Ge4S7Te [R3m, #160] | r²SCAN | N(E) within ~0.4 eV of EF: 0.230 states/eV per atom | arithmetic mean of the Voigt and Reuss shear moduli: 24.48 GPa | VRH-averaged elastic modulus E: 63.71 GPa | C11: 89.02 GPa | C12: 36.44 GPa | C13: 29.63 GPa
Ta8MnMo [P-1, #2] | AM05 | N(E) within ~0.4 eV of EF: 0.919 states/eV per atom